Simulation summary

* LiBiF4 (I41/a), (001) surface, ending in 2 F over LiBi, from the bulk band edges: HSE06 valence band maximum below the vacuum level 9.01 eV
* TlErS₂ (R3̄m), (101̄4) facet, top layer S, then TlEr, from the bulk band edges: HSE06 (remark: 4f levels left out) valence band maximum below the vacuum level 4.48 eV
* Ba₄TeSe₂S (Imma), (013) facet, top layer a half layer of Ba, then Se₃S, from the bulk band edges: HSE06 valence band maximum below the vacuum level 4.03 eV
* Bi2Cu2O2TeS (P4mm), (100) surface, ending in BiCuOTe over BiCuOS, from the bulk band edges: HSE06 valence band maximum below the vacuum level 4.32 eV
* omeiite (OsAs₂), (010) facet, top layer As, then Os, from the bulk band edges: HSE06 valence band maximum below the vacuum level 5.88 eV
* Mg2CdSeS2 (Cmc21), (110) surface, ending in MgS over CdSe, from the bulk band edges: r²SCAN+rVV10 valence band maximum below the vacuum level 6.74 eV
* kappa-alumina, (010) facet, top layer O, then a half layer of O and Al, from the bulk band edges: r²SCAN valence band maximum below the vacuum level 8.32 eV
* NbOI2 (C2), (100) surface, ending in I over I and Nb2O2, from the bulk band edges: HSE06 valence band maximum below the vacuum level 5.85 eV
* Zn₂InTaN₄ (Pmn2₁), (010) facet, top layer Zn₂N₂, then InTaN, from the bulk band edges: HSE06 valence band maximum below the vacuum level 6.37 eV
* Mg₂SeS (P3m1), (101̄0) facet, top layer MgSe, then MgS, from the bulk band edges: HSE06 valence band maximum below the vacuum level 7.15 eV
* monoclinic potassium tetrafluoroargentate(II), (111̄) facet, top layer KF, then F, F, KF and 2 Ag, from the bulk band edges: r²SCAN valence band maximum below the vacuum level 5.69 eV
* Sr₂Fe₂OSe₂F₂ (I4/mmm), (101) facet, top layer FeO, then Sr, from the bulk band edges: r²SCAN valence band maximum below the vacuum level 3.16 eV
* orthorhombic lanthanum dititanate (Cmc2₁), (100) facet, top layer La₂Ti₂O₇, then La₂Ti₂O₇, from the bulk band edges: r²SCAN valence band maximum below the vacuum level 5.50 eV
* Sr₂MnSb₂ (Pnma), (010) facet, top layer SrSb, then Mn, from the bulk band edges: HSE06 valence band maximum below the vacuum level 4.05 eV
* Ba₃In₄O₉ (R32), (011̄2) facet, top layer a half layer of BaO, then O, from the bulk band edges: HSE06 valence band maximum below the vacuum level 5.03 eV
* Ba₂ZnO₃ (C2/c), (010) facet, top layer 2 Ba, then 2 O, from the bulk band edges: r²SCAN valence band maximum below the vacuum level 2.79 eV
* In2Se5 (Cc), (001) surface, ending in Se over Se and In, from the bulk band edges: HSE06 valence band maximum below the vacuum level 5.82 eV
* CaScO(BO₃) (Pnma), (210) facet, top layer 3 O, then OB, from the bulk band edges: HSE06 valence band maximum below the vacuum level 6.85 eV
* C₂₀H₄₄Li₂N₄ (P1̄), (001) facet, top layer H, then H (out of CH₂), CH (out of CH₂), H (out of CH₂), CH, CH (out of CH₂) and 2 H, from the bulk band edges: HSE06 valence band maximum below the vacuum level 4.42 eV
* BaSrMnSe₃ (Pnma), (001) facet, top layer Mn, then Se, from the bulk band edges: HSE06 valence band maximum below the vacuum level 5.36 eV
* Ba2YFe3O8 (P4/mmm), (101) surface, ending in O over BaFe, from the bulk band edges: HSE06 valence band maximum below the vacuum level 4.46 eV
* V₂SiO₄ (Pnma), (100) facet, top layer V, then 2 O, from the bulk band edges: HSE06 valence band maximum below the vacuum level 3.52 eV
* Dion–Jacobson RbNdTa₂O₇ (P4/mmm), (100) facet, top layer RbNdO₂, then Ta₂O₅, from the bulk band edges: r²SCAN (remark: 4f levels left out) valence band maximum below the vacuum level 4.67 eV
* Na₂Si₂O₅ (sodium disilicate) (P2₁/c), (102̄) facet, top layer O, then O and Si, from the bulk band edges: r²SCAN valence band maximum below the vacuum level 7.58 eV
* CuIn2PS2 (I-4m2), (001) surface, ending in half a plane of Cu over S, from the bulk band edges: HSE06 valence band maximum below the vacuum level 5.65 eV
* ZnFe₂(SeO₃)₄ (Pc), (010) facet, top layer 2 O, then Se, from the bulk band edges: r²SCAN+U valence band maximum below the vacuum level 7.49 eV
* Sr₂SiTe₂S₂ (P2₁/m), (101̄) facet, top layer Sr, then Te, from the bulk band edges: r²SCAN+rVV10 valence band maximum below the vacuum level 4.13 eV
* K₂CaZr(C₂O₄)₄·8H₂O (I4̄), (100) facet, top layer O, then O (out of 3 O), C, a half layer of H, C, 2 O (out of 3 O), O, 2 H, 2 O and O, from the bulk band edges: r²SCAN+rVV10 valence band maximum below the vacuum level 7.42 eV
* Ag₂ZnAlF₇ (Imma), (001) facet, top layer 4 F, then Ag₂Al₂, from the bulk band edges: r²SCAN valence band maximum below the vacuum level 6.40 eV
* W2Se3S (P-6m2), (0001) surface, ending in Se over W, Se, Se, W, Se and Se, from the bulk band edges: r²SCAN+rVV10 valence band maximum below the vacuum level 5.09 eV
* SrYAgTe₃ (Cmcm), (010) facet, top layer Sr, then 2 Te, from the bulk band edges: r²SCAN+rVV10 valence band maximum below the vacuum level 3.47 eV
* AgAlTeSe (Cc), (110) facet, top layer Se, then Al, from the bulk band edges: r²SCAN+rVV10 valence band maximum below the vacuum level 5.69 eV